With r2SCAN+rVV10, we obtain for the reaction SiH3(NiPr2) → SiH3* + NiPr2* (SiH3(NiPr2) = (diisopropylamino)silane) at a full inhibitor layer of butanethiol (bound by BuSH → C4H9* + S* + ½ H2; 2.7 per nm²) on bare tungsten(110) (A = 1.48 nm² per cell) (remark: not checked against measurements; the inhibitors move aside, over an unknown barrier) a reaction energy with the products still adsorbed, referenced to the separated reactants of 0.30 eV. With r2SCAN on r2SCAN+rVV10 geometries, we obtain for the reaction Si-O + H2O → Si-OH + H-O of one molecule with one Si-O bond in amorphous CaMgSi$_{2}$O$_{6}$ network (single site picked for low TS energy, d(Si–O) = 1.61 Å, attacked Si coordination 4 O, leaving O coordination 1 Si + 3 Ca, angles to the bond at that O = 94°, 105°, 136°) (remark: the same calculation in r2SCAN+rVV10 missed its lab check on reaction energies; a learned potential made the glass; other bonds change too; the search is unsure in glasses with a metal; the attacked bond doesn't fully break) an energy change on reaction, starting from the free gas and the gas-free glass (negative when favoured) of 0.09 eV. Calculations on CH$_{3}$NC(CH$_{3}$)(O)NCH$_{3}$_ads → Me-amd_ads + O_ads on the (0001) face of Ru (Me-amd: N,N'-dimethylacetamidinate) with optB88-vdW//rev-vdW-DF2 (remark: not checked against measurements) yield an energy of reaction with all species adsorbed separately of -1.28 eV. With optB88-vdW//r2SCAN+rVV10, we obtain for the reaction [C4H7O]* + MoCl5 → Cl* + [C4H7O]MoCl4* at a full inhibitor layer of butanal (bound by butanal → C4H7O* + ½ H2; 5.9 per nm²) on bare molybdenum(110) (A = 1.54 nm² per cell) (remark: not checked against measurements) a reaction energy with the products still adsorbed, referenced to the separated reactants of 0.06 eV. With r2SCAN+rVV10, we obtain for the reaction [C4H10O3P]* + Ru(tmm)(CO)3 → [C4H10O3P]Ru(tmm)(CO)2* + CO (Ru(tmm)(CO)3 = tricarbonyl(trimethylenemethane)ruthenium) at a full inhibitor layer of butylphosphonic acid (bound by BuPO3H2 + OH* → PC4H10O3* + H2O; 3.4 per nm²), less one molecule per cell, on amorphous SiO2 with 4.1 OH per nm² (1.45 nm² cell) (remark: not checked against measurements; one patch of a glass that a learned potential made; the slab has a lower form) a reaction energy with the products still adsorbed, referenced to the separated reactants of 0.61 eV and an E(separated products) − E(separated reactants) of 0.84 eV. Calculations on the reaction SiHCl(g) → SiHCl* (addition to dangling bonds; one Si atom bonds to the bare site) at a bare Si atom on otherwise H-covered 4H-SiC(11-20) (a neighbouring C bears H, 1.07 nm² cell) with ωB97M-V//r2SCAN+rVV10 with a CCSD(T) cluster correction (remark: not checked against measurements) yield a reaction energy relative to the separated reactants of -2.22 eV. With r2SCAN+rVV10//rev-vdW-DF2, we obtain for the surface reaction CH$_{3}$CH$_{2}$OH* + Cl* ⟶ CH$_{3}$CH$_{2}$O* + HCl* on the Ni(111) slab (remark: not checked against measurements) an energy of reaction with all species adsorbed separately of 1.09 eV. With optB88-vdW//rev-vdW-DF2, we obtain for the reaction AlH(EtCp)* → Al(EtCp)* + H* on Al/Ir-terminated IrAl(110) (remark: this method puts whole depositions too far uphill) an energy of reaction with all species adsorbed separately of -0.67 eV.